Computed values

Crystal, Space group, Case, Theory, Result
ZrGa2-type TiAl₂, -, "[100], [001] shear strain component = +4.5%", mBEEF, density of states within about 0.2 eV of the Fermi level 0.399 states/eV per atom; energy relative to the unstrained cell 9.085 meV/atom; shear stress 4.211 GPa
rhombohedral In₃Al₂PAs₄, "R3m, rhombohedral", -, B3PW91, calculated smallest direct gap 1.552 eV
orthorhombic AgPS, "Pnma, orthorhombic", -, HISS, calculated band gap 1.24 eV
Zr4BN3, Pm-3m, -, OFR2, calculated band gap 0.00 eV